When a neutral He_{i} center in orthorhombic Pt-Pd compound Pt3Pd13 (#38) (supercell of 32 atoms) is calculated with r²SCAN, the greatest distance moved by any host atom is 0.169 angstrom. We ran r²SCAN on a neutral Ba_{i} center in tetragonal Ba-Zn-Ga-Sn compound Ba2Zn3Ga4Sn (#115) (supercell of 30 atoms) and found that its greatest distance moved by any host atom is 2.782 angstrom.